Crystal  Symmetry  System  Method  Remark  Result
TaBr5 adsorbate on the Al termination of Al3Ta(110) with an existing CH3CH(CH2)CH3 adlayer (3.6 CH3CH(CH2)CH3 nm⁻²)  -  simulation cell of 1.4 nm² in the surface plane  rev-vdW-DF2  this method missed its lab check on clean surfaces  ΔE_ads (negative for stable adsorption) -0.45 eV
theta-Al2O3  -  H_{i}-Vac_{Al} pair, charge -1, spin 1/2, on the Al site with 4 O at a mean 1.77 Å, about Cs symmetry, nucleus: O with 2 Al at 1.89 to 1.90 Å, with the most spin  hybrid DFT (HSE06)  -  smallest-magnitude principal value of the ¹⁷O hyperfine tensor 83.5 MHz; ¹⁷O A-tensor eigenvalue of intermediate magnitude 84.6 MHz; ¹⁷O A-tensor eigenvalue of largest magnitude -315 MHz; A_iso^core(¹⁷O) 112 MHz
the aqueous reaction H2O + H16GeSi9 (SMILES [SiH2]1[SiH]2[SiH2][SiH]3[SiH2][SiH]1[SiH2][GeH]([SiH2]2)[SiH2]3) → H18GeOSi9 (SMILES O[SiH2][SiH]1[SiH2][SiH]2[SiH2][GeH2][SiH2][SiH]([SiH2]1)[SiH2]2)  -  undissociated molecules at 1 mol/L in pure water, no explicit solvent  PBE0-D3(BJ)/SMD//B3LYP-D4  checked against only a few measurements  free energy of reaction ΔGr (T = 25 °C) 1.1 kJ mol⁻¹
RuSi  Pm-3m  Pd on Ru's site, rich limits set by the pure elements or spontaneous vacancies, ignoring other compounds  optB86b-vdW on r2SCAN geometries  not checked against measurements; may not be converged with the cell's size  solution energy of Pd under Ru-rich conditions, relative to bulk Pd 0.84 eV; solution energy of Pd under Si-rich conditions, relative to bulk Pd 0.24 eV
HfO2  Pca21, no. 29  Si_{Hf}-Mg_{Hf} pair, charge -3, spin 1/2, about C1 symmetry, nucleus: O with 1 Si at 1.68 Å and 2 Hf at 2.17 to 2.21 Å, 1.68 Å from the atom with the most spin  PBEsol on HSE06 geometries  the electron may be partly the host's own  ¹⁷O A_iso -67.2 MHz; ¹⁷O dipolar hyperfine coupling T (A∥ = a_iso + 2T) -10.2 MHz; spin density integrated over the atom's Voronoi cell 0.067 electrons
NiSi2  Fm-3m, no. 225  Ti in solid solution, rich limits from the elemental reference phases or the onset of spontaneous vacancy formation, neglecting secondary compound phases  PBEsol on r2SCAN geometries  the same calculation in r2SCAN missed its lab check; this route is in doubt  activation energy for Ni-vacancy-mediated diffusion at equilibrium under Ni-rich conditions, referenced to the most stable site 6.82 eV; equilibrium activation energy for diffusion by the Ni vacancy mechanism, relative to its most stable site (Si-rich limit) 3.75 eV
amorphous indium gallium zinc oxide with an atomic ratio of In:Ga:Zn = 2:1:3  -  O atom (bonded to 3 In and 1 Zn; 2.86 Å from the defect) at an O vacancy (charge +2; the missing O was bonded to 3 In and 1 Ga; nearest metals In at 2.2 Å, In at 2.3 Å, In at 2.5 Å, Ga at 2.6 Å and Ga at 3.1 Å)  LAK on r2SCAN geometries  such values missed their lab check; a learned potential made the glass  ¹⁷O quadrupole coupling C_Q (eQV_zz/h) 4.20 MHz
gaseous CrCl3  -  name: chromium trichloride  G0W0@ωB97X-D3(BJ)//ωB97X-D3(BJ)  not checked against measurements  binding energy of occupied level 7, counted from the highest, with levels of like energy grouped 12.9 eV; binding energy of occupied level 8, counted from the highest, with levels of like energy grouped 13.5 eV; binding energy of occupied level 9, counted from the highest, with levels of like energy grouped 13.5 eV; binding energy of occupied level 10, counted from the highest, with levels of like energy grouped 13.9 eV; binding energy of occupied level 11, counted from the highest, with levels of like energy grouped 14.2 eV; binding energy of occupied level 12, counted from the highest, with levels of like energy grouped 14.3 eV